Crystal  Space group  Functional  Result
TiIr3  R-3m, rhombohedral  r2SCAN  elastic modulus C33 653.3 GPa; elastic modulus C44 158.0 GPa; Hill-averaged Poisson ratio 0.262; polycrystalline longitudinal elastic wave velocity vl 5.585 km/s; transverse elastic wave velocity in the polycrystal 3.170 km/s; elastic Debye temperature θD 431.7 K
ordered Ti0.5Zr0.5SnBi  P4mm, tetragonal  PBEsol  elastic modulus C33 167.0 GPa; elastic modulus C44 53.70 GPa; Hill-averaged Poisson ratio 0.232; polycrystalline longitudinal elastic wave velocity vl 4.170 km/s; transverse elastic wave velocity in the polycrystal 2.462 km/s; elastic Debye temperature θD 284.0 K
Ti6Ga2C  P4/mmm, tetragonal  PBEsol  elastic modulus C33 201.0 GPa; elastic modulus C44 86.68 GPa; Hill-averaged Poisson ratio 0.259; polycrystalline longitudinal elastic wave velocity vl 6.763 km/s; transverse elastic wave velocity in the polycrystal 3.859 km/s; elastic Debye temperature θD 520.8 K
Cs2GaCl5  I4mm  PBEsol  elastic modulus C33 17.39 GPa; elastic modulus C44 7.20 GPa; Hill-averaged Poisson ratio 0.305; polycrystalline longitudinal elastic wave velocity vl 2.345 km/s; transverse elastic wave velocity in the polycrystal 1.241 km/s; elastic Debye temperature θD 128.2 K
LiSbTe2  R-3m, rhombohedral  PBEsol  elastic modulus C33 50.29 GPa; elastic modulus C44 22.72 GPa; Hill-averaged Poisson ratio 0.243; polycrystalline longitudinal elastic wave velocity vl 3.334 km/s; transverse elastic wave velocity in the polycrystal 1.943 km/s; elastic Debye temperature θD 213.1 K
LaPtAs  I41md, tetragonal  HSE03  elastic modulus C33 215.0 GPa; elastic modulus C44 36.81 GPa; Hill-averaged Poisson ratio 0.330; polycrystalline longitudinal elastic wave velocity vl 4.149 km/s; transverse elastic wave velocity in the polycrystal 2.089 km/s; elastic Debye temperature θD 246.6 K
ZnRh2NiC  P4/mmm, tetragonal  HSE06  elastic modulus C33 376.0 GPa; elastic modulus C44 77.18 GPa; Hill-averaged Poisson ratio 0.309; polycrystalline longitudinal elastic wave velocity vl 6.237 km/s; transverse elastic wave velocity in the polycrystal 3.278 km/s; elastic Debye temperature θD 478.5 K
CaPdCuGe2  I-4m2, tetragonal  PBEsol  elastic modulus C33 151.1 GPa; elastic modulus C44 35.01 GPa; Drude ħω_p (rms average over x, y and z) 5.685 eV; ωp (basal plane) 5.268 eV; Drude plasma energy ħω_p along the c axis 6.438 eV; direction-averaged resistivity scaling figure of merit (ρ0λ) 11.24 10⁻¹⁶ Ω m²
ordered Ba0.5Sr0.5AgP  P-3m1, trigonal  N12  elastic modulus C33 76.22 GPa; elastic modulus C44 34.70 GPa; Hill-averaged Poisson ratio 0.236; polycrystalline longitudinal elastic wave velocity vl 4.347 km/s; transverse elastic wave velocity in the polycrystal 2.557 km/s; elastic Debye temperature θD 294.3 K
MgHfO3  R3c, rhombohedral  r2SCAN  elastic modulus C33 282.7 GPa; elastic modulus C44 106.6 GPa; Hill-averaged Poisson ratio 0.261; polycrystalline longitudinal elastic wave velocity vl 6.511 km/s; transverse elastic wave velocity in the polycrystal 3.704 km/s; elastic Debye temperature θD 547.1 K
Ca2Ni3  P-3m1, trigonal  PBEsol  elastic modulus C33 49.75 GPa; elastic modulus C44 8.65 GPa; Hill-averaged Poisson ratio 0.273
Ti3MoIn2  P4/mmm, tetragonal  PBEsol  elastic modulus C33 150.6 GPa; elastic modulus C44 75.27 GPa; Drude ħω_p (rms average over x, y and z) 2.401 eV; ωp (basal plane) 2.601 eV; direction-averaged resistivity scaling figure of merit (ρ0λ) 23.22 10⁻¹⁶ Ω m²; basal-plane ρλ 22.55 10⁻¹⁶ Ω m²
La2P  I41/amd, tetragonal  HSE06  elastic modulus C33 62.59 GPa; elastic modulus C44 20.31 GPa; Hill-averaged Poisson ratio 0.239; polycrystalline longitudinal elastic wave velocity vl 4.007 km/s; transverse elastic wave velocity in the polycrystal 2.348 km/s; elastic Debye temperature θD 239.0 K
Hf2Ta2CN3  P4mm, tetragonal  PBEsol  elastic modulus C33 616.0 GPa; elastic modulus C44 122.5 GPa; Hill-averaged Poisson ratio 0.261; polycrystalline longitudinal elastic wave velocity vl 6.102 km/s; transverse elastic wave velocity in the polycrystal 3.469 km/s; elastic Debye temperature θD 515.2 K
LaZnGe  P6/mmm, hexagonal  PBEsol  elastic modulus C33 76.79 GPa; elastic modulus C44 42.04 GPa; Drude ħω_p (rms average over x, y and z) 3.749 eV; ωp (basal plane) 3.795 eV; Drude plasma energy ħω_p along the c axis 3.655 eV; direction-averaged resistivity scaling figure of merit (ρ0λ) 16.98 10⁻¹⁶ Ω m²
MgTiPt6  P4/mmm  PBEsol  elastic modulus C33 347.1 GPa; elastic modulus C44 136.0 GPa; Hill-averaged Poisson ratio 0.297; polycrystalline longitudinal elastic wave velocity vl 4.721 km/s; transverse elastic wave velocity in the polycrystal 2.536 km/s; elastic Debye temperature θD 343.1 K